Calculations on CaTlSbBr6 [P312] with MVS yield a direction-averaged hole mass m_h (harmonic mean) of 1.123 m₀.

Calculations on MgPtO3 [R3c] with MACE-MPA-0 (machine-learned potential) yield a formation energy per atom of -1.53 eV per atom.

With SevenNet-0 (machine-learned potential), we obtain for RbYIn2Br6 [R3] a frequency of the lowest Γ-point optical mode (negative values denote imaginary frequencies) of 26.24 cm⁻¹.

With PET-MAD-S 1.6+D3(BJ) (machine-learned potential), we obtain for ZrTeS4 [P2/m] (remark: without LO-TO splitting) a highest-frequency Γ mode without LO–TO splitting of 313 cm⁻¹.

Calculations on Pb3CdSTe3 [R3m] with DFT-HSE06 yield a length of lattice vector a of 4.434 Å, a unit-cell parameter c of 43.29 Å, a theoretical density of 7.763 g cm⁻³ and an avg. NN distance r_NN of 3.081 Å.

Calculations on RbKBaSnI6 [R3] with AM05 yield a calculated energy band gap of 2.84 eV.

With DFT (LDA), we obtain for Ca2GeI6 [R-3m] an atomic volume of 35.8 Å³ per atom.

Calculations on RhAg [Pm-3m] with DFT-HSE06 (remark: without LO-TO splitting) yield a highest-frequency Γ mode without LO–TO splitting of 201 cm⁻¹.